We ran DFT (r2SCAN) on CaAu12 in I4/mmm and found that its CIE 1976 lightness is 82, its color coordinate a* is 6, its CIE 1976 b* coordinate is 15 and its colour coordinate C* (CIELAB) is 16.
We ran DFT (r2SCAN) on Hf4CoCu3 in Pmm2 and found that its cobalt electric field gradient (V_zz) is 4.89 ×10²¹ V/m², its cobalt electric field gradient (EFG) asymmetry parameter is 0.09, its magnitude of the Co quadrupole coupling constant is 49.6 MHz and its max. NQR freq. (Co) is 10.6 MHz.
When Fe4Au in I4/m is calculated with DFT (r2SCAN), the absorptive part ε_2 of the interband dielectric function averaged from 800 to 2500 nm is 28.
We ran r2SCAN shifted to the HSE06 gap+SOC on Sr₃Ca₂Bi₄ in No. 14 and found that its computed offset of the absorption onset above the band gap is 0.14 eV, its direct absorption onset at α = 10 μm⁻¹ is 1.67 eV, its optical absorption coefficient for vertical transitions at a wavelength of 589 nm is 28 per μm and its photovoltaic efficiency limit of a 0.5 μm film from direct optical transitions is 3.6 %.
When Pd₈BAs₂ in No. 12 is calculated with DFT (r2SCAN), the Pd 4d orbital occupancy per atom is 9.2, the band center ε_4d − E_F of occupied Pd states is -3.06 eV, the B 2p orbital occupancy per atom is 2.3, the band center ε_2p − E_F of occupied B states is -4.24 eV, the As 4s orbital occupancy per atom is 1.6 and the band center ε_4s − E_F of occupied As states is -12.06 eV.
We ran r2SCAN+rVV10 on Pu₂BrCl₄ in No. 166 and found that its magnetic moment is 1.57 Bohr magnetons per atom.
We ran r2SCAN+rVV10 on C8H14O5 in P21 and found that its distance to the convex hull is 249 meV per atom, its cohesive energy E_c is 4.41 eV per atom and its ρ is 1.53 g/cc.
We ran DFT (r2SCAN) on LaSiAs₃ in No. 61 and found that its R(450 nm) is 34 %, its R(550 nm) is 28 %, its R(633 nm) is 25 % and its R(650 nm) is 25 %.
We ran hybrid DFT (HSE06) on Ca₅Si₂N₆ in No. 15 and found that its computed smallest direct gap is 3.54 eV and its computed E_g^SOC is 3.34 eV.
When RhInGa in No. 62 is calculated with DFT (r2SCAN), the d_NN(Rh–Ga) is 2.51 Å and the d_NN(Rh–In) is 2.76 Å.
When Mo4GaGeC2 in P-6m2 is calculated with DFT (r2SCAN), the ε_2^inter(3 eV) is 15 and the ε_2^inter(5 eV) is 10.
When Cs3Fe2S4 in Pnma is calculated with r2SCAN+rVV10, the elastic shear modulus is 13.2 GPa, the elastic modulus is 33.9 GPa, the transverse contraction ratio is 0.28, the ρ is 3.98 g/cc, the modulus of hydrostatic compression is 25.6 GPa and the universal anisotropy index (5G_V/G_R + K_V/K_R − 6) is 0.19.
We ran DFT (r2SCAN) on La₂AuO₂ in No. 139 and found that its ε_2^inter(3 eV) is 2.0 and its ε_2^inter(5 eV) is 6.2.
We ran r2SCAN+U+rVV10 on C₁₀H₂₂MnN₄O₁₆P₄ in No. 2 and found that its T_CW is -0.18 K.
When DyErSe₂Br₂ in No. 25 is calculated with r2SCAN+rVV10, the volume per atom is 30.1 Å^3/atom.
We ran DFT (r2SCAN) on Ba₂Au₃Ga₄Si in No. 115 and found that its CIE 1976 lightness is 80, its color coordinate a* is 0.00, its CIE 1976 b* coordinate is 5 and its colour coordinate C* (CIELAB) is 5.